Simulation summary

* La3MgGaSe7 (P63): r²SCAN+rVV10 formation energy from the elements -1.89 eV per atom
* Na4VO4(OH) (Pnma): r2SCAN mean Bader basin volume V_Bader of Na 8.4 Å3, mean Bader basin volume V_Bader of V 7.6 Å3, mean Bader basin volume V_Bader of O 18.3 Å3, mean Bader basin volume V_Bader of H 3.5 Å3
* BaCu4P10 (R3m): r2SCAN formation energy from the elements -0.34 eV per atom
* Zr₃Cu₃Al₂ (P6₃/mcm, No. 193): r2SCAN mean net atomic charge of Zr from Bader analysis 1.15 e, mean net atomic charge of Cu from Bader analysis -1.57 e, mean net atomic charge of Al from Bader analysis 0.63 e